Simulation summary

cubic intermetallic WAu3 (space group Fm-3m) | RPBE (remark: doubtful: the cell and its end members may not have kept one structure) | ΔH_mix from the Im-3m end members Au and W 553.9 meV per atom